DFT results

| Compound | Symmetry | Case | Method | Remark | Result |
|---|---|---|---|---|---|
| SnGeSi₆ | #38 | - | HSE06 | - | calculated bandgap energy 0.60 eV |
| Hf₄CF₃ | #221 | - | HSE06 | - | mean atomic volume 13.5 Å^3/atom |
| LaAg₅Ba₂Se₅S | #8 | biaxial ε_∥ = -0.5%, (010) plane | r2SCAN | - | minimum optical phonon frequency ω_min at the Γ point (imaginary modes negative) 32.20 cm⁻¹; average ε_∞ 7.002; isotropically averaged refractive index n(λ → ∞) 2.646 |
| HfSeTe | #164 | - | LDA | - | mean atomic volume 25.2 Å^3/atom |
| L12 Pt3Sn | Pm-3m | - | rVV10 | without LO-TO splitting | highest-frequency Γ mode without LO–TO splitting 158 cm⁻¹ |
| Pt₃PdHf₂ | #99 | - | PBEsol | - | density of electronic states g(E) within roughly 0.2 eV on either side of the Fermi level 0.578 states/eV per atom; isotropic shear modulus μ (Hill approximation) 45.89 GPa; Young's modulus (Voigt–Reuss–Hill average) 128.1 GPa; second-order elastic constant C11 230.7 GPa; second-order elastic constant C12 219.6 GPa; second-order elastic constant C13 157.1 GPa |
| SnSc | #63 | - | r2SCAN | - | density of electronic states g(E) within roughly 0.2 eV on either side of the Fermi level 0.548 states/eV per atom; mean magnitude of the group velocity on the Fermi surface 4.534 10⁵ m/s |
| W3NbMo2Ru3Ni3 | P-1 | - | r2SCAN | - | ω_max(Γ) of the simulation cell 255.7 cm⁻¹; ΔE_mix vs. Pmmm WMoRuNi and Pmmm WNbRuNi -4.606 meV atom⁻¹ |
| Cd₂Pb₂S₃Te | #6 | - | r2SCAN | - | distance from lead to the closest atom in its first coordination shell 2.738 Å; distance from Pb to its farthest first-shell neighbor 3.090 Å |
| BaCo2Si2 | I4/mmm | - | r2SCAN | without LO-TO splitting | highest-frequency Γ mode without LO–TO splitting 404 cm⁻¹ |
| Si3MoRu2 | P4/mmm | - | PBEsol+DMFT | - | largest long-lived d-shell local moment in the paramagnetic state 0.197 μB; largest instantaneous d-shell magnetic moment 1.737 μB; quasiparticle mass enhancement 1/Z 1.126 |
| NbZr₅N₆ | #187 | - | AM05 | - | E_form -1.68 eV atom⁻¹ |
| Pb₂Na₂S₃ | #12 | - | r2SCAN+rVV10 | - | mean atomic volume 28.0 Å^3/atom |
| AlNb4 | C2/m | - | HSEsol | - | calculated bandgap energy 0.00 eV |
| Pb₄Se₂STe | #8 | - | vdW-DF3-opt2 | - | ΔE_mix vs. C2/m Pb₄S₃Te and C2/m Pb₄Se₃Te 0.436 meV atom⁻¹ |
| Nb₂InLuO₈ | #8 | - | MACE-MPA-0 (machine-learned potential) | - | E_form -2.79 eV atom⁻¹ |